Computed values

When In5Ga2As7 (R3m, rhombohedral) is calculated with DFT-PBEsol, the K0 is 58 GPa.